Simulation summary

| Compound | System | Method | Remark | κ_lat(300 K) at a defect concentration of 1×10¹⁷ cm⁻³ [W/(m K)] | 300 K lattice thermal conductivity at a defect density of 1E18 cm-3 [W/(m K)] | k_L (300 K, defect conc. 1e19 cm⁻³) [W/(m K)] | Lattice thermal conductivity (LTC) with 1 × 10^20 defects/cm^3 at T = 300 K [W/(m K)] | κ_L at 300 K with 1 × 10²¹ defects/cm³ [W/(m K)] |
|---|---|---|---|---|---|---|---|---|
| 4H-carborundum | Si-site Fe (FeSi), 4H, Si(h) site, charge state +2, 2 unpaired electrons, free-carrier scattering neglected, directionally averaged | PBEsol (partly with r2SCAN force constants) + T-matrix and Boltzmann transport | the same calculation in r2SCAN missed its lab check on dopants that give free carriers; the defect's scattering is probably a little low; leaves out scattering by the defect's spin or reorientation; from a small supercell, whose images affect the defect strongly; sensitive to a small gap between the defect's levels | 425 | 418 | 367 | 221 | 95.9 |